DFT results

According to HSE06, C<sub>12</sub>H<sub>16</sub>ClN<sub>3</sub>O<sub>2</sub>S (P-1) has a calculated band gap of 4.22 eV.
According to HSE06, PSiZn (C2/m) has a calculated band gap of 0.61 eV.
According to HSE06, As<sub>2</sub>BaFeO<sub>8</sub> (C2) has a calculated band gap of 2.24 eV.
At the r²SCAN+U level, CaCu<sub>3</sub>Ga<sub>2</sub>Nb<sub>2</sub>O<sub>12</sub> (Pn-3) shows a calculated band gap of 2.16 eV.
At the r²SCAN level, Mo<sub>5</sub>V<sub>3</sub> (P4/mmm) shows a calculated band gap of 0.00 eV.
According to HSE06, Cu<sub>2</sub>Rb<sub>2</sub>Te<sub>4</sub>Th (C2/m) has a calculated band gap of 1.00 eV.
At the r²SCAN+U level, Cr<sub>2</sub>O<sub>5</sub>Ti (C2/c) shows a calculated band gap of 2.00 eV.
According to HSE06, AgS<sub>3</sub>YYb (C2/m) has a calculated band gap of 0.84 eV.
According to HSE06, Cr<sub>2</sub>SbTe<sub>6</sub> (P-31m) has a calculated band gap of 0.00 eV.
At the r²SCAN level, IrRuZnZr (Pmmm) shows a calculated band gap of 0.00 eV.
According to HSE06, NbTe<sub>6</sub>Ti<sub>2</sub> (C2/m) has a calculated band gap of 0.00 eV.
According to HSE06, Na4RuN3 (Cc) has a calculated band gap of 1.75 eV.
According to HSE06, BiCaSc (I4/mmm) has a calculated band gap of 0.00 eV.
According to r²SCAN, C<sub>2</sub>CsLaO<sub>6</sub> (C2/c) has a calculated band gap of 4.83 eV.
At the HSE06 level, KTlF2 (P21/m) shows a calculated band gap of 4.01 eV.
At the HSE06 level, AsCoMnO<sub>6</sub> (C2/c) shows a calculated band gap of 2.16 eV.